Computed values

Task: estimate the MACE-MPA-0 (machine-learned potential) result for LaZrPd$_{2}$ (space group P4/mmm, No. 123) (remark: without LO-TO splitting).
Answer: highest phonon wavenumber at q = 0 (without LO–TO splitting) 130 1/cm

Q: What does DFT-r2SCAN give for ScInGa$_{2}$N$_{4}$ (space group C2/m, No. 12) (remark: without LO-TO splitting)?
A: The highest phonon wavenumber at q = 0 (without LO–TO splitting) is 628 1/cm.

Task: estimate the MACE-MPA-0 (machine-learned potential) result for YNiB$_{2}$ (space group Amm2, No. 38) (pressure: 6 GPa) (remark: without LO-TO splitting).
Answer: highest phonon wavenumber at q = 0 (without LO–TO splitting) 945 1/cm

Task: estimate the DFT-r2SCAN result for V$_{6}$PdSi (space group Pm$\bar{3}$, No. 200) (remark: without LO-TO splitting).
Answer: highest phonon wavenumber at q = 0 (without LO–TO splitting) 328 1/cm

Q: What does r2SCAN+D3(BJ)-ATM give for RbCdInBr$_{6}$ (space group P312, No. 149) (remark: without LO-TO splitting)?
A: The highest phonon wavenumber at q = 0 (without LO–TO splitting) is 187 1/cm.

Q: What does PET-OMAD-S (machine-learned potential) give for NbIr (space group P4/mmm, No. 123) (-1.6% biaxial strain parallel to (110)) (remark: without LO-TO splitting)?
A: The highest phonon wavenumber at q = 0 (without LO–TO splitting) is 213 1/cm.

Task: estimate the DFT-PBEsol result for WAs$_{2}$ (space group C2/m, No. 12) (+1.2% biaxial strain parallel to (010)) (remark: without LO-TO splitting).
Answer: highest phonon wavenumber at q = 0 (without LO–TO splitting) 282 1/cm

Q: What does PET-OMAD-S (machine-learned potential) give for Ga$_{3}$AlN$_{2}$P$_{2}$ (space group Cm, No. 8) (remark: without LO-TO splitting)?
A: The highest phonon wavenumber at q = 0 (without LO–TO splitting) is 553 1/cm.

Q: What does DFT-PBEsol give for MgZn$_{3}$Se$_{2}$Te$_{2}$ (space group P3m1, No. 156) (remark: without LO-TO splitting)?
A: The highest phonon wavenumber at q = 0 (without LO–TO splitting) is 303 1/cm.

Task: estimate the DFT-r2SCAN result for TaNbSb2O10 (space group Amm2) (remark: without LO-TO splitting).
Answer: highest phonon wavenumber at q = 0 (without LO–TO splitting) 981 1/cm

Q: What does DFT-PBEsol give for CrB-type YSi ([010] axis strained uniaxially by -3%) (remark: without LO-TO splitting)?
A: The highest phonon wavenumber at q = 0 (without LO–TO splitting) is 362 1/cm.

Q: What does vdW-DF-cx give for Mg$_{2}$Pb$_{2}$SSe$_{3}$ (space group P3m1, No. 156) (remark: without LO-TO splitting)?
A: The highest phonon wavenumber at q = 0 (without LO–TO splitting) is 339 1/cm.

Task: estimate the rVV10 result for Hf$_{3}$ZrS$_{8}$ (space group P$\bar{3}$m1, No. 164) (remark: without LO-TO splitting).
Answer: highest phonon wavenumber at q = 0 (without LO–TO splitting) 320 1/cm

Q: What does DFT-HSE06 give for YNiCdSi$_{2}$ (space group I$\bar{4}$m2, No. 119) (cell parameters taken from YNiZnSi$_{2}$) (remark: without LO-TO splitting)?
A: The highest phonon wavenumber at q = 0 (without LO–TO splitting) is 554 1/cm.

Task: estimate the DFT-PBEsol result for CuMg3Zn2 (space group Amm2) (remark: without LO-TO splitting).
Answer: highest phonon wavenumber at q = 0 (without LO–TO splitting) 300 1/cm

Q: What does r2SCAN+D3(BJ) give for Sn2SSeTe2 (space group P3m1) (remark: without LO-TO splitting)?
A: The highest phonon wavenumber at q = 0 (without LO–TO splitting) is 278 1/cm.

Q: What does DFT-r2SCAN give for Sr$_{3}$BeN$_{2}$O (space group P4/mmm, No. 123) (remark: without LO-TO splitting)?
A: The highest phonon wavenumber at q = 0 (without LO–TO splitting) is 1227 1/cm.

Task: estimate the DFT-HSE06 result for AgCu$_{5}$ (space group Cmmm, No. 65) (remark: without LO-TO splitting).
Answer: highest phonon wavenumber at q = 0 (without LO–TO splitting) 217 1/cm

Task: estimate the DFT-PBEsol result for HgZnS2 (space group Pna21) (+1% biaxial strain in the (001) plane) (remark: without LO-TO splitting).
Answer: highest phonon wavenumber at q = 0 (without LO–TO splitting) 318 1/cm

Task: estimate the DFT-PBEsol result for InGaAl4Sb6 (space group #156) (remark: without LO-TO splitting).
Answer: highest phonon wavenumber at q = 0 (without LO–TO splitting) 322 1/cm

Task: estimate the DFT-r2SCAN result for CaAgO2 (space group P4/mmm) (remark: without LO-TO splitting).
Answer: highest phonon wavenumber at q = 0 (without LO–TO splitting) 631 1/cm

Q: What does DFT-r2SCAN give for Nb2TaMo (space group Pmmm) (on the lattice of Nb2WMo) (remark: without LO-TO splitting)?
A: The highest phonon wavenumber at q = 0 (without LO–TO splitting) is 252 1/cm.

Task: estimate the DFT-HSE06 result for Lu2ZrIn (space group P4/mmm) (remark: without LO-TO splitting).
Answer: highest phonon wavenumber at q = 0 (without LO–TO splitting) 147 1/cm

Task: estimate the DFT-r2SCAN result for Ga$_{5}$N$_{3}$As$_{2}$ (space group R3m, No. 160) (pressure: 5 GPa) (remark: without LO-TO splitting).
Answer: highest phonon wavenumber at q = 0 (without LO–TO splitting) 667 1/cm